Calculated properties

In4AlPSb4 (space group Cm), neutral Cu interstitial, 30-atom cell
functional: r2SCAN
largest shift of a host atom: 0.126 Å

CdSnO3 (space group Pnma), (100) surface, 11.2 Å film
functional: r²SCAN+rVV10
ionization potential: 6.72 eV

Hf6CoP2 (space group P31m), Nb substituting for Hf (14-fold site), 1 in 18
functional: r2SCAN
substitution energy: 0.08 eV

cubic BiTa3K4O12 (space group Im-3m), point defect Ti_{Ta}, 1 in every 6 substituted
functional: PBEsol
substitution energy: 2.26 eV

A15 W3Si (space group Pm-3n)
functional: PBEsol
bulk modulus: 297 GPa

Pd4Cu5 (space group Immm), (010) surface, 8.0 Å film
functional: PBEsol
surface energy: 2.05 J/m²

LaPt2SnP (space group P4/nmm), (110) surface, 8.9 Å film
functional: PBEsol
surface energy: 1.07 J/m²

monoclinic MnTiO4 (space group P2/c), point defect Vac_{Mn} (q = 0), 24-site supercell
functional: r2SCAN
remark: not the ground state
net spin moment of the cell: 5 μB
largest spin moment on one atom: 2.491 μB

orthorhombic PdSr3Ca (space group Fmm2)
functional: PBEsol
volume: 41.4 Å³ per atom

monoclinic Ti5Te8 (space group C2/m), point defect C_{i} (q = 0), 26-site supercell
functional: HSE12s
density of states within about 0.4 eV of the Fermi level: 0.391 states/eV per atom

tetragonal Cu5Au4Ni (space group P4/mmm), (1 1 0) surface, film 4.1 angstroms in thickness
functional: r2SCAN
mean distance to the nearest neighbour: 2.527 Å
distance between the film's outermost nuclei: 2.138 Å
shortest distance between two atoms: 2.349 Å

tetragonal zircon VBiO4 (space group I4_1/amd), point defect Cr_{V}, 1 in every 6 substituted
functional: PBEsol
net spin moment of the cell: 1 μB
largest spin moment on one atom: 0.690 μB

NbPd14Au (space group P4/mmm)
functional: optB88-vdW
density of states within about 0.4 eV of the Fermi level: 1.093 states/eV per atom

orthorhombic Al2CoFe (space group Pmma)
functional: r²SCAN+rVV10
density of states within about 0.4 eV of the Fermi level: 0.586 states/eV per atom
spin polarisation near the Fermi level: -60.00 %
largest spin moment on one atom: 0.834 μB

monoclinic MgGe2I6 (space group C2/m), isolated sheet, 2-layer stack
functional: LDA
electron affinity: 3.80 eV

tetragonal Cd2Mg4YLa (space group P4/mmm)
functional: r2SCAN
bulk modulus: 45 GPa

chalcopyrite CuAlSe2 (space group I-42d), Pd substituting for Al, 1 in 10
functional: r2SCAN
substitution energy: 2.79 eV

cubic Laves phase Os2Th, point defect Vac_{Os} (q = 0), 24-site supercell, μ_Os at the Os-rich limit
functional: mBEEF
formation energy: 1.88 eV

rhombohedral CdK2Rb2P2 (space group R-3m), (11-20) surface, film 8.7 angstroms in thickness
functional: r2SCAN
calculated smallest direct gap: 0.597 eV

CaMg3Zn (space group P21/m), (010) surface, 8.5 Å film
functional: r2SCAN
remark: doubtful
density of states within about 0.2 eV of the Fermi level: 0.453 states/eV per atom

monoclinic Rh3Ir7 (space group C2/m), (0 1 0) surface, film 3.8 angstroms in thickness
functional: r²SCAN+SOC
density of states within about 0.2 eV of the Fermi level: 1.772 states/eV per atom

Y2CuSe (space group Cmcm), (100) surface, 7.7 Å film
functional: LDA
work function: 3.13 eV

tetragonal Al7AgCa2 (space group P4mm), point defect Mg_{Ag}, 1 in every 4 substituted
functional: r2SCAN
remark: doubtful
substitution energy: 1.01 eV

triclinic Pt3PdK4Rb2Cs2Te8 (space group P1)
functional: MACE-MPA-0 (machine-learned potential)
bulk modulus: 21 GPa